DFT results

[PBEsol ΔSCF on r2SCAN+rVV10 geometries] α-cristobalite SiO2 (101) with a trimethylsiloxy grafting density of 2.4 nm⁻² and a surface OH density of 2.4 nm⁻², C atom (in a molecule with no bond to the surface; bonded to H and 2 O) of intact adsorbed HCOOH, surface coverage 0.61 nm⁻² (remark: its lab check passed, but had no case like this; one of several forms of this termination; at best metastable, as a reacted form is lower; less sure, as electrons probably drifted into a level that the hole pulls down): EB(C 1s) (adsorbate-free surface E_vac = 0, calibrated to one experimental line) = 294.17 eV
[PBEsol ΔSCF on r2SCAN+rVV10 geometries] adsorbate-free Ru(0001), C atom (bonded to O and W; one of 3 alike) of intact adsorbed W(CO)6, surface coverage 0.99 nm⁻² (remark: its lab check passed, but had no case like this; at best metastable, as a reacted form is lower): binding energy of the C 1s photoemission line (zero at the Fermi level, calibrated using one measured line) = 285.80 eV
[PBEsol ΔSCF on r2SCAN+rVV10 geometries] Mo(110), with half a layer of O in threefold hollows (2×1), C atom (in C3H9Si; bonded to 3 H and Si; one of 3 alike) of reacted SiMe3(OEt) (split into C3H9Si (on O) and C2H5O (on Mo)), coverage 0.89 per nm² (remark: its lab check passed, but had no case like this; other products may be lower): binding energy of the C 1s photoemission line (zero at the Fermi level, calibrated using one measured line) = 284.14 eV
[PBEsol ΔSCF on r2SCAN+rVV10 geometries] hydroxyl-terminated α-Al2O3(0001) at a bridging OH coverage of 15.3 nm⁻², C atom (bonded to 3 H and Zn; one of 2 alike) of intact adsorbed ZnMe2, surface coverage 0.73 nm⁻² (remark: its lab check passed, but had no case like this): EB(C 1s) (adsorbate-free surface E_vac = 0, calibrated to one experimental line) = 288.05 eV
[RPBE ΔSCF on r2SCAN+rVV10 geometries] adsorbate-free Ir(111), C atom (bonded to 3 H and O) of intact adsorbed MeOH, surface coverage 0.98 nm⁻²: binding energy of the C 1s photoemission line (zero at the Fermi level, calibrated using one measured line) = 285.96 eV
[r2SCAN ΔSCF on r2SCAN+rVV10 geometries] clean m-HfO2(-111), C atom (bonded to 3 H and C) of intact adsorbed acetic acid, surface coverage 0.76 nm⁻² (remark: its lab check passed, but had no case like this; at best metastable, as a reacted form is lower): EB(C 1s) (adsorbate-free surface E_vac = 0, calibrated to one experimental line) = 290.08 eV